{"compound": "silylated α-cristobalite SiO2(101) (OSiMe3 coverage 2.4 nm⁻², OH coverage 2.4 nm⁻²)", "system": "band of the antisymmetric deformation of CH3 bonded to Si (6 modes per cell) at the reacting site before the step O-H* + HfCl4 → O-HfCl3* + HCl, 1.6 nm² surface cell", "method": "GGA-PBEsol", "remark": "such values missed their lab check in r2SCAN+rVV10; one of several forms of this termination", "harmonic wavenumber (intensity-weighted mean) [cm-1]": 1382}